H2 as a molecular interstitial in a low-density model of amorphous InGaZnO4 at 5.53 g/cm³, void-adjacent site average; HSE06 (remark: a learned potential made the glass; not checked against measurements); lowest single-hop migration barrier of H2 in charge state 0 0.60 eV; minimum energy barrier for a single hop from H2 to one H on a metal atom plus a hydroxyl, charge 0 0.71 eV